Formula & Symmetry & System & Theory & Remark & Result \\
\hline
CdSnP$_2$ (cadmium tin phosphide) & R3m, No. 160 & -0.75% uniaxial strain along [0001] & PBE & - & near-Fermi-level density of states (DOS, window half-width ≈ 0.2 eV) 0.146 states/eV per atom; energy relative to the unstrained structure 0.366 meV/atom; uniaxial stress (tension positive) -0.613 GPa \\
CoRuMo$_2$Si$_2$ & Pmmm, No. 47 & - & RPBE & - & near-Fermi-level density of states (DOS, window half-width ≈ 0.2 eV) 0.668 states/eV per atom \\
NiCo$_5$Fe$_2$ & P4/mmm, No. 123 & - & LDA & - & near-Fermi-level density of states (DOS, window half-width ≈ 0.2 eV) 1.299 states/eV per atom; electron spin polarization in an energy window around E$_F$ -41.33 %; largest atomic spin magnetic moment 2.235 μB \\
NiCo$_4$Fe & P3m1, No. 156 & -0.5% biaxial strain in the (0001) plane & r2SCAN & - & near-Fermi-level density of states (DOS, window half-width ≈ 0.2 eV) 0.639 states/eV per atom; electron spin polarization in an energy window around E$_F$ -60.28 %; largest atomic spin magnetic moment 2.691 μB \\
TiHf$_2$Se$_6$ & Immm, No. 71 & - & PBE & - & near-Fermi-level density of states (DOS, window half-width ≈ 0.2 eV) 0.529 states/eV per atom; electron spin polarization in an energy window around E$_F$ 62.42 %; largest atomic spin magnetic moment 0.571 μB \\
WC-type niobium nitride & P-6m2, No. 187 & - & PW91+SOC & - & near-Fermi-level density of states (DOS, window half-width ≈ 0.2 eV) 0.117 states/eV per atom \\
GaAgPtZn & F-43m, No. 216 & - & rev-vdW-DF2 & - & near-Fermi-level density of states (DOS, window half-width ≈ 0.2 eV) 0.346 states/eV per atom; ⟨v$_F$⟩ 9.558 10⁵ m/s \\
NiPtFe$_2$ & P2/m, No. 10 & - & LDA & - & near-Fermi-level density of states (DOS, window half-width ≈ 0.2 eV) 0.907 states/eV per atom; ⟨v$_F$⟩ 3.124 10⁵ m/s; electron spin polarization in an energy window around E$_F$ -28.89 %; largest atomic spin magnetic moment 2.645 μB \\
MgSn2CdS4 & Cmmm & at 8 GPa & PBE+D3(BJ) & - & near-Fermi-level density of states (DOS, window half-width ≈ 0.2 eV) 0.161 states/eV per atom \\
Sn$_4$NiCo & P4/mmm, No. 123 & - & r²SCAN+rVV10 & - & near-Fermi-level density of states (DOS, window half-width ≈ 0.2 eV) 0.308 states/eV per atom \\
MoPF & P-6m2, No. 187 & - & SCAN & doubtful & near-Fermi-level density of states (DOS, window half-width ≈ 0.2 eV) 0.843 states/eV per atom \\
SnWS$_3$Se & P3m1, No. 156 & - & PBE & - & near-Fermi-level density of states (DOS, window half-width ≈ 0.2 eV) 0.236 states/eV per atom \\
beta′-ZnAg & Pm-3m, No. 221 & - & PW91 & - & near-Fermi-level density of states (DOS, window half-width ≈ 0.2 eV) 0.244 states/eV per atom; ⟨v$_F$⟩ 14.14 10⁵ m/s \\
Cd$_3$PBi & Cmme, No. 67 & - & PBEsol & doubtful & near-Fermi-level density of states (DOS, window half-width ≈ 0.2 eV) 0.337 states/eV per atom \\
Cu6P3As & R-3m & - & RPBE & doubtful & near-Fermi-level density of states (DOS, window half-width ≈ 0.2 eV) 0.602 states/eV per atom \\
HfC & P63/mmc & - & LDA & - & near-Fermi-level density of states (DOS, window half-width ≈ 0.2 eV) 0.089 states/eV per atom \\